Simulation summary

| Crystal | System | Functional | Remark | Vertical CTL (-1 → -2) referenced to the VBM of a-Si₃N₄ [eV] | Relaxation energy after the vertical transition from charge -1 to -2 [eV] | Vertical CTL (-2 → -1) referenced to the VBM of a-Si₃N₄ [eV] | Relaxation energy after the vertical transition from charge -2 to -1 [eV] | Configuration coordinate displacement ΔQ for the -1/-2 transition [amu^½ Å] |
|---|---|---|---|---|---|---|---|---|
| an N vacancy near the interface of SiO2 on Si3N4 | 3.1 Å into the amorphous Si3N4 from interface 1, at a site bonded to 3 Si | HSE06 | one site in one model; a metastable level; the glass itself may hold the carrier; a nearby site is lower; a lower state of another sort isn't counted; this method missed its lab check; includes rebonding | 4.71 | 0.69 | 2.38 | 1.65 | 8.3 |